1. Ti2Si5C7 [#160], point defect N_C (site 6 of 7), with 14.3% nitrogen: LAK (remark: doubtful) net magnetic moment of the simulation cell (spin only) 0.309 μB, largest atomic spin magnetic moment 0.302 μB
2. Bi2Sb2S3Te3, point defect Pb_Bi in a sheet, sublattice concentration 1/4: PBEsol (remark: doubtful) net magnetic moment of the simulation cell (spin only) 0.257 μB, largest atomic spin magnetic moment 0.031 μB
3. chalcopyrite copper aluminum disulfide, point defect Mo_Al, sublattice concentration 1/8: r²SCAN+rVV10 net magnetic moment of the simulation cell (spin only) 1 μB, largest atomic spin magnetic moment 0.664 μB
4. YbAl3B4O12 [#155], point defect V_B^{×} (site 1 of 2), 40-atom host supercell: PBEsol (remark: 4f levels left out; 4f moments left out) net magnetic moment of the simulation cell (spin only) 3 μB, largest atomic spin magnetic moment 0.736 μB
5. tetragonal scheelite BiVO4 [I41/a], Ir substituting for V, 1 in 4: PBEsol (remark: doubtful: the moment doesn't fit the electron count, so bands are partly filled on this k-mesh) net magnetic moment of the simulation cell (spin only) 0.667 μB, largest atomic spin magnetic moment 0.268 μB
6. CsRbAg2ZrTe4 [P2], Bi substituting for Te (site 1 of 2), 1 in 16: r2SCAN net magnetic moment of the simulation cell (spin only) 1 μB, largest atomic spin magnetic moment 0.311 μB
7. BaNiO2 [#63], point defect Si_Ni, sublattice concentration 1/8: BEEF-vdW net magnetic moment of the simulation cell (spin only) 2 μB, largest atomic spin magnetic moment 0.820 μB
8. Ba2IrO4 [#139], point defect Fe_Ir, sublattice concentration 1/5: PBEsol (remark: doubtful) net magnetic moment of the simulation cell (spin only) 5.821 μB
9. scheelite-type BaWO4 [I41/a], Ag substituting for W, 1 in 4: r2SCAN net magnetic moment of the simulation cell (spin only) 3 μB, largest atomic spin magnetic moment 0.754 μB
10. LiSc2RuO6 [#14], point defect Li_Ru^{×}, 40-atom host supercell: PBEsol (remark: not the ground state) net magnetic moment of the simulation cell (spin only) 5 μB, largest atomic spin magnetic moment 1.003 μB
11. MgAl2GeN4 [#121], point defect V_Al^{×}, 40-atom host supercell: r2SCAN net magnetic moment of the simulation cell (spin only) 3 μB, largest atomic spin magnetic moment 0.522 μB
12. Mg2Cd4ZnSe7 [R3m], neutral Cd vacancy (site 3 of 4), 42-atom cell: rev-vdW-DF2 (remark: doubtful: the moment doesn't fit the electron count, so bands are partly filled on this k-mesh) net magnetic moment of the simulation cell (spin only) 1 μB, largest atomic spin magnetic moment 0.276 μB
13. CdZnGeO4 [#8], point defect N_O (site 4 of 8), with 12.5% nitrogen: PBEsol (remark: doubtful) net magnetic moment of the simulation cell (spin only) 0.250 μB, largest atomic spin magnetic moment 0.098 μB
14. Co2Pt2Ni3 [#160], point defect Cu_Ni (site 2 of 3), with 16.7% copper: r2SCAN (remark: doubtful: differences from other cells or methods may come from unequal k-meshes, smearings or other settings) net magnetic moment of the simulation cell (spin only) 12.55 μB
15. Ba3Fe3Si2TaO14 [#150], point defect V_O^{×} (site 1 of 3), 46-atom host supercell: AM05 (remark: not the ground state) net magnetic moment of the simulation cell (spin only) 30 μB, largest atomic spin magnetic moment 3.955 μB
16. HCrO2 [Pc], Ni substituting for Cr, 1 in 12: vdW-DF (remark: doubtful: the moment doesn't fit the electron count, so bands are partly filled on this k-mesh) net magnetic moment of the simulation cell (spin only) 1.19 μB, largest atomic spin magnetic moment 2.701 μB
17. ScBiTe3, neutral Sc vacancy in a sheet, 35-atom cell: PBEsol (remark: doubtful: the moment doesn't fit the electron count, so bands are partly filled on this k-mesh) net magnetic moment of the simulation cell (spin only) 2 μB, largest atomic spin magnetic moment 0.263 μB
18. perovskite YVO3 [#62], point defect Ba_Y, with 25% barium: SCAN+rVV10 net magnetic moment of the simulation cell (spin only) 7 μB, largest atomic spin magnetic moment 1.738 μB
19. 2H-YCuO2 [P63/mmc], Cd substituting for Y, 1 in 8: r²SCAN+rVV10 net magnetic moment of the simulation cell (spin only) 1 μB, largest atomic spin magnetic moment 0.114 μB
20. PbCd3SSe3 [#25], point defect Sb_Pb, sublattice concentration 1/4: r²SCAN+rVV10 net magnetic moment of the simulation cell (spin only) 1 μB, largest atomic spin magnetic moment 0.312 μB
21. Al3B3As4Sb2 [#156], point defect S_As (site 2 of 4), sublattice concentration 1/12: PBEsol (remark: doubtful) net magnetic moment of the simulation cell (spin only) 0.108 μB, largest atomic spin magnetic moment 0.015 μB
22. ZnC4H2O4 [C2/c], P substituting for C (next to 1 H), 12.5% P: PBEsol net magnetic moment of the simulation cell (spin only) 1 μB, largest atomic spin magnetic moment 0.139 μB
23. Zr2N2O [#139], point defect Zr_i^{×}, 25-atom host supercell: LDA (remark: doubtful: the moment doesn't fit the electron count, so bands are partly filled on this k-mesh) net magnetic moment of the simulation cell (spin only) 1.776 μB, largest atomic spin magnetic moment 1.011 μB
24. Mg2V2O7 [C2/c], neutral V vacancy, 44-atom cell: r²SCAN+D3(BJ)-ATM net magnetic moment of the simulation cell (spin only) 1 μB, largest atomic spin magnetic moment 0.349 μB